First-principles data

4-atom Au cluster on the Cu(100) surface, lowest-energy flat-lying configuration
functional: r2SCAN+rVV10
min. d(Au–Au), intracluster: 2.69 angstrom
shortest bond length to surface Cu: 2.51 angstrom
Bader net charge on the supported cluster (positive = electron-deficient): -1.22 e
Hirshfeld net spin population N↑ − N↓ of the cluster: 0.0 Bohr magnetons
cluster adhesion energy referenced to the unrelaxed gas-phase cluster in its supported shape (positive means bound): 9.89 eV